First-principles data

Calculations on W on the Zr site (W_Zr) in Zr₂Al₃ (#43) (1 in every 12 substituted) with PET-MAD-S 1.6 (machine-learned potential) yield a substitutional energy of 1.72 eV.